First-principles data

Ta$_{6}$BSi$_{2}$ (space group P-62m); GGA-PBEsol (remark: doubtful: it includes the strain energy of another functional's geometry); ΔE$_{f}$: -0.48 eV atom⁻¹
CsCuVN2 (space group P-4m2); GGA-PBEsol; ΔE$_{f}$: -0.34 eV atom⁻¹
BaSr3F8 (space group R-3m); PET-MAD-S 1.6+D3(BJ) (machine-learned potential); ΔE$_{f}$: -4.29 eV atom⁻¹
TaP$_{4}$ (space group P4/mmm); GGA-PBE; ΔE$_{f}$: -0.24 eV atom⁻¹
Pb2Sn2S3Se (space group Pm); GGA-PBEsol; ΔE$_{f}$: -0.49 eV atom⁻¹
Hf$_{3}$Si$_{2}$ (space group P4/mbm); GGA-PBEsol (remark: doubtful: it includes the strain energy of another functional's geometry); ΔE$_{f}$: -0.86 eV atom⁻¹
HfRuN$_{2}$ (space group P-3m1); GGA-PBE (remark: doubtful); ΔE$_{f}$: -0.33 eV atom⁻¹
GeSi$_{3}$O$_{8}$ (space group Fmm2); revPBE (remark: doubtful: it includes the strain energy of another functional's geometry); ΔE$_{f}$: -2.22 eV atom⁻¹
Cr$_{5}$Ga$_{11}$Al$_{2}$ (space group Amm2); GGA-PBE; ΔE$_{f}$: -0.01 eV atom⁻¹
SnZr$_{2}$GeO$_{8}$ (space group Pmm2); GGA-PBEsol; ΔE$_{f}$: -2.49 eV atom⁻¹
SbGaS$_{2}$Te (space group Imm2); r²SCAN; ΔE$_{f}$: -0.23 eV atom⁻¹
TiSi$_{3}$C$_{4}$ (space group Cm); PET-OMAD-S (machine-learned potential); ΔE$_{f}$: 0.30 eV atom⁻¹